Simulation summary

| Formula | System | Functional | Remark | new B-O bond length in the product [angstrom] | new Cl-Si bond length in the product [angstrom] |
|---|---|---|---|---|---|
| clean α-quartz SiO2(0001) terminated with Si–O–Si bridges | reaction BCl3 → BCl2* + Cl* (dissociative adsorption), calculated in a cell of 1.44 square nanometers | r2SCAN+rVV10 | may be largely strain | 1.35 | 2.04 |